First-principles data

With r²SCAN, we obtain for Al$_{2}$NiPd$_{3}$La$_{2}$ in P3m1, No. 156 an e-ph resistivity at 300 K (I ∥ ab) of 17.64 μΩ·cm, a 300 K lattice-scattering resistivity along c of 41.08 μΩ·cm, an EPC constant λ of 0.392 and an electron MFP at 300 K of 6.339 nm.

Calculations on Ti$_{2}$Ba$_{3}$S$_{6}$ in I4/mmm, No. 139 with rev-vdW-DF2 yield an electronic density of states near the Fermi level (within about 0.4 eV) of 0.633 states/eV per atom, a spin polarisation near the Fermi level of 11.59 % and a largest local magnetic moment (spin contribution) of 0.149 μ_B.